Computed values

| Compound | Space group | Functional | Bulk modulus [GPa] |
|---|---|---|---|
| RbSO₂Br | Pmmn | r2SCAN+rVV10 | 16 |
| UReB₃ | P6₃/mmc | r2SCAN | 250 |
| Y₂Ru₅Al₉ | I4/mmm | r2SCAN | 149 |
| Ca₂In₂S₅ | P3̄m1 | r2SCAN+rVV10 | 43 |
| CaNiGe2O6 | C2/c | r2SCAN+U | 114 |
| BaAuIn₂Ga | Imm2 | r2SCAN | 54 |
| InF₂ | C2/c | r2SCAN | 28 |
| MnPdS₂ | R3̄m | r2SCAN | 70 |
| TlAuCl₄ (thallium tetrachloroaurate) | C2/c | r2SCAN+rVV10 | 19 |
| Mg₂Pd₃Al | Cmmm | r2SCAN | 118 |
| CoAu5 | P4/mmm | r2SCAN | 152 |
| C₅H₁₄Cl₄N₃Sb | P1̄ | r2SCAN+rVV10 | 12 |
| Y₃GaO | Cmcm | r2SCAN | 86 |
| V₂Ni₃Ge | P6₃/mmc | r2SCAN | 200 |
| NiIn2S4 | Imma | r2SCAN | 82 |
| ZrAuAl₂ | P4/mmm | r2SCAN | 128 |